monoclinic ordered W$_{0.875}$Mo$_{0.125}$ [No. 12] (+1.6% [010] uniaxial strain, lateral dimensions fixed) was studied in GFN1-xTB (tight binding), where its energy relative to the unstrained cell equals 5.635 meV/atom and its uniaxial stress, positive in tension equals 6.465 GPa.
TiSi4C5 [R3m] (+1.2% biaxial strain in the (11-20) plane) was studied in MACE-MPA-0 (machine-learned potential), where its energy relative to the unstrained cell equals 3.899 meV/atom and its mean in-plane stress, positive in tension equals 4.604 GPa.
Within DFT (PBEsol), a sheet of GeBi2Te4 (+3% biaxial strain in its plane) is found to have an energy relative to the unstrained cell of 12.61 meV/atom and a mean in-plane stress, positive in tension of 2.772 N/m.
monoclinic Cd$_6$S$_3$Se$_2$Te [No. 8] (ε_[100] = +0.5%, uniaxial) was studied in DFT-LDA, where its energy relative to the unstrained cell equals 0.070 meV/atom and its uniaxial stress, positive in tension equals 0.240 GPa.
Within DFT (PBE), rhombohedral ordered Mg$_{0.75}$Zn$_{0.25}$O [No. 166] (ε_[0001] = +0.5%, uniaxial) is found to have an energy relative to the unstrained cell of 0.201 meV/atom.
Within MACE-MPA-0 (machine-learned potential), WC-type NbN [P-6m2] (-2.4% biaxial strain in the (0001) plane) is found to have an energy relative to the unstrained cell of 32.12 meV/atom and a mean in-plane stress, positive in tension of -20.61 GPa.
Within PET-MAD-S 1.6 (machine-learned potential), monoclinic ordered Hf$_{0.25}$Zr$_{0.25}$Ti$_{0.5}$O$_2$ [No. 8] (shear strain of +3.38% between the [010] and [100] directions) is found to have an energy relative to the unstrained cell of 1.378 meV/atom and a shear stress of 1.042 GPa.
Se [P3121] (-1.6% biaxial strain in the (0001) plane) was studied in r2SCAN+D3(BJ) (remark: doubtful: it relaxed to a cell whose proportions differ from the given one's by over 8%), where its energy relative to the unstrained cell equals 1.214 meV/atom and its mean in-plane stress, positive in tension equals -0.355 GPa.
ThPd2Si2 [I4/mmm] (+1.6% biaxial strain in the (001) plane) was studied in SevenNet-l3i5 (machine-learned potential), where its energy relative to the unstrained cell equals 4.276 meV/atom and its mean in-plane stress, positive in tension equals 2.292 GPa.
Within PET-OMat-S (machine-learned potential), orthorhombic NbTaZrN$_3$ [No. 38] (ε_[100] = -0.75%, uniaxial) is found to have an energy relative to the unstrained cell of 0.900 meV/atom and a uniaxial stress, positive in tension of -3.453 GPa.
Within DFT (PBEsol), tetragonal ordered PbS$_{0.2}$Se$_{0.8}$ [No. 139] (biaxially strained by -2.25% in the (110) plane, cell otherwise fixed) is found to have an energy relative to the unstrained cell of 14.82 meV/atom and a mean in-plane stress, positive in tension of -3.924 GPa.
tetragonal Nb$_2$HfN$_3$ [No. 139] (+0.5% (110) biaxial strain) was studied in MACE-MPA-0 (machine-learned potential), where its energy relative to the unstrained cell equals 1.073 meV/atom and its mean in-plane stress, positive in tension equals 2.979 GPa.
A two-dimensional crystal of SnSeTe (in-plane strain: +3.6%, biaxial) was studied in DFT-LDA (remark: doubtful), where its energy relative to the unstrained cell equals 22.86 meV/atom.
Within DFT (PBEsol), monoclinic ordered Y$_3$Sc$_{0.5}$Al$_{0.5}$N$_4$ [No. 12] (biaxially strained by +1% in the (001) plane, cell otherwise fixed) is found to have an energy relative to the unstrained cell of 3.421 meV/atom and a mean in-plane stress, positive in tension of 4.241 GPa.
rhombohedral Al$_2$Hf$_5$C$_3$ [No. 166] (-2.4% (0001) biaxial strain) was studied in DFT (PBE), where its energy relative to the unstrained cell equals 21.48 meV/atom and its mean in-plane stress, positive in tension equals -9.313 GPa.
Within MACE-MPA-0+D3(BJ) (machine-learned potential), B3P2As [I-4m2] (-1% uniaxial strain along [100]) is found to have an energy relative to the unstrained cell of 0.913 meV/atom and a uniaxial stress, positive in tension of -2.430 GPa.
rhombohedral V$_2$Ti$_2$HfN$_5$ [No. 160] (+1.6% (0001) biaxial strain) was studied in SevenNet-l3i5 (machine-learned potential), where its energy relative to the unstrained cell equals 7.001 meV/atom and its mean in-plane stress, positive in tension equals 7.234 GPa.
monoclinic GeSi$_2$O$_6$ [No. 5] (ε_[100] = +2.4%, uniaxial) was studied in rigid-ion Morse (force field), where its energy relative to the unstrained cell equals 1.444 meV/atom and its uniaxial stress, positive in tension equals 1.434 GPa.
BiSb7Te12 [R3m] (+1% biaxial strain in the (0001) plane) was studied in PET-OMAD-S+D3(BJ) (machine-learned potential), where its energy relative to the unstrained cell equals 0.902 meV/atom and its mean in-plane stress, positive in tension equals 0.455 GPa.
A sheet of GeBi2STe3 (+4.5% uniaxial strain in its plane, at right angles to a shortest lattice vector) was studied in MACE-MPA-0 (machine-learned potential), where its energy relative to the unstrained cell equals 8.628 meV/atom and its uniaxial stress, positive in tension equals 2.685 N/m.
monoclinic TiWO$_4$ [No. 14] (ε_[100] = -2%, uniaxial) was studied in PET-OMat-S (machine-learned potential), where its energy relative to the unstrained cell equals 2.951 meV/atom and its uniaxial stress, positive in tension equals -3.617 GPa.
SiO2 [Pna21] (+0.8% uniaxial strain along [001]) was studied in BKS (force field) (remark: doubtful: it relaxed to a cell whose proportions differ from the given one's by over 8%), where its energy relative to the unstrained cell equals 0.523 meV/atom and its uniaxial stress, positive in tension equals 1.401 GPa.
Within PET-MAD-S 1.6 (machine-learned potential), monoclinic ordered Zr$_{0.5}$Ti$_{0.5}$H [No. 6] (biaxially strained by +1.5% in the (001) plane, cell otherwise fixed) is found to have an energy relative to the unstrained cell of 3.873 meV/atom and a mean in-plane stress, positive in tension of 3.496 GPa.
Within PET-OMat-S (machine-learned potential), baddeleyite TiO$_2$ (-0.8% (001) biaxial strain) is found to have an energy relative to the unstrained cell of 1.489 meV/atom and a mean in-plane stress, positive in tension of -3.035 GPa.